CaHI, strontium atom occupying a calcium lattice site in a sheet, with 12.5% strontium; r2SCAN; EA: 2.48 eV
HgZn<sub>2</sub>S<sub>3</sub> (mercury zinc sulfide) [R3m, No. 160], (11-20) surface plane, film 7.8 angstroms in thickness; LDA; EA: 4.55 eV
GdNbO<sub>4</sub> (gadolinium niobium oxide) [C2/c, No. 15], (010) surface plane, film 11.0 angstroms in thickness; r2SCAN; EA: 3.38 eV
SiTe [Cmc2<sub>1</sub>, No. 36], 2D sheet, 3L; optPBE-vdW; EA: 4.36 eV
Ca<sub>2</sub>HfO<sub>4</sub> (calcium hafnium oxide) [Pbam, No. 55], (100) surface plane, film 11.4 angstroms in thickness; r2SCAN; EA: 2.91 eV
CsAlCl<sub>4</sub> (cesium aluminum chloride) [Pnma, No. 62], (100) surface plane, film 11.6 angstroms in thickness; HISS; EA: 1.39 eV
ScSeS [C2/m, No. 12], (110) surface plane, film 14.5 angstroms in thickness; PBEsol; EA: 3.87 eV
LiBaGaP2 [C2/m], (100) surface, 16.2 Å film; r2SCAN; EA: 2.62 eV
ordered InSe<sub>0.5</sub>S<sub>0.5</sub> [Pmn2<sub>1</sub>, No. 31], 2D sheet, layer count 1; rVV10; EA: 4.83 eV
GeTe<sub>2</sub> [I-42d, No. 122], (110) surface plane, film 16.4 angstroms in thickness; HSEsol+SOC; EA: 4.79 eV
CuCd<sub>2</sub>InSe<sub>4</sub> (copper cadmium indium selenide) [Cm, No. 8], (010) surface plane, film 4.2 angstroms in thickness; r2SCAN; EA: 3.76 eV
Tl4SSe [C2/m], (010) surface, 4.4 Å film; r2SCAN; EA: 3.08 eV
PbO (lead oxide) [Pnma, No. 62], 2D sheet, 2L; BEEF-vdW; EA: 2.66 eV
Ga3Al2NP4 [Cm], (010) surface, 7.5 Å film; rMS-RPBEl; EA: 3.79 eV
HgBiAs (mercury bismuth arsenide) [P3m1, No. 156], (11-20) surface plane, film 4.1 angstroms in thickness; LDA; EA: 4.36 eV
InVO<sub>4</sub>-V, (001) surface plane, film 7.4 angstroms in thickness; HSE06; EA: 4.33 eV
ordered GaAs<sub>0.8</sub>Sb<sub>0.2</sub> [I-4m2, No. 119], (100) surface plane, film 4.1 angstroms in thickness; HSE06; EA: 3.55 eV
PbAl2ZrO6 [P-3m1], (11-20) surface, 5.2 Å film; PBEsol; EA: 2.92 eV
IrPTe [Pca2<sub>1</sub>, No. 29], (010) surface plane, film 18.2 angstroms in thickness; LDA; EA: 4.58 eV
ordered Ga<sub>0.2</sub>Al<sub>0.8</sub>N [Immm, No. 71], (001) surface plane, film 14.4 angstroms in thickness; LAK; EA: 3.08 eV
AgBr<sub>3</sub> (silver bromide) [R-3m, No. 166], (10-10) surface plane, film 12.1 angstroms in thickness; PBEsol; EA: 6.05 eV
SnPtS<sub>3</sub>Se [Cm, No. 8], 2D sheet, 3L; r2SCAN-L (remark: doubtful); EA: 5.02 eV
YWN<sub>3</sub> (yttrium tungsten nitride) [Pmc2<sub>1</sub>, No. 26], (010) surface plane, film 11.8 angstroms in thickness; HSE06; EA: 3.29 eV
Cd<sub>3</sub>Hg<sub>2</sub>SeTe<sub>4</sub> [Imm2, No. 44], (100) surface plane, film 6.8 angstroms in thickness; PBEsol+D3(BJ); EA: 3.86 eV